Simulation summary

r2SCAN run on Ba2Zn3Ga4Al (space group P-4m2) finished: resistivity times mean free path along worst axis = 36.6 ×10⁻¹⁶ Ω m²
r2SCAN run on Sc3RhAl3Ge2 (space group P-62m) finished: resistivity times mean free path along worst axis = 32.0 ×10⁻¹⁶ Ω m²
r2SCAN run on Ti5Sn3As (space group P6_3/mcm) finished: resistivity times mean free path along worst axis = 35.4 ×10⁻¹⁶ Ω m²
r2SCAN run on Y2W4Zn3C3 (space group C2/c) finished: resistivity times mean free path along worst axis = 37.3 ×10⁻¹⁶ Ω m²
r2SCAN run on Zr2Mo3Co (space group P6_3/mmc) finished: resistivity times mean free path along worst axis = 23.0 ×10⁻¹⁶ Ω m²
r2SCAN run on BaMgAl2Si (space group Imm2) finished: resistivity times mean free path along worst axis = 62.1 ×10⁻¹⁶ Ω m²
r2SCAN run on Sc4ZnSnN2 (space group P-6m2) finished: resistivity times mean free path along worst axis = 69.2 ×10⁻¹⁶ Ω m²
r2SCAN run on Nb6WMo5 (space group Immm) finished: resistivity times mean free path along worst axis = 8.09 ×10⁻¹⁶ Ω m²